Computed values

4H-SiC, complex formed by a vanadium-on-Si substitution and H at an interstitial site, 4H polytype, charge -2, spin 1, on the quasi-cubic site of Si, about Cs symmetry, nucleus: V with 1 H at 1.70 Å and 4 C at 2.05 to 2.10 Å, part of the defect and with the most spin by HSE06 hybrid DFT (remark: transition-metal guests' couplings missed their lab check; the orbital term is left out, and may be large) -> ⁵¹V HFC tensor eigenvalue with the smallest absolute value -56.0 MHz, principal ⁵¹V hyperfine coupling constant of intermediate magnitude -82.5 MHz, largest-magnitude principal value of the ⁵¹V hyperfine tensor -86.6 MHz, core-polarization contribution to the isotropic ⁵¹V hyperfine coupling constant -230 MHz
A-La2O3, vanadium-on-La substitution, charge 0, spin 1, about C3v symmetry, nucleus: V with 4 O at 1.91 to 1.97 Å, part of the defect and with the most spin by HSE06 hybrid DFT (remark: transition-metal guests' couplings missed their lab check; the orbital term is left out, and may be large) -> ⁵¹V HFC tensor eigenvalue with the smallest absolute value -24.1 MHz, principal ⁵¹V hyperfine coupling constant of intermediate magnitude -174 MHz, largest-magnitude principal value of the ⁵¹V hyperfine tensor -174 MHz, core-polarization contribution to the isotropic ⁵¹V hyperfine coupling constant -232 MHz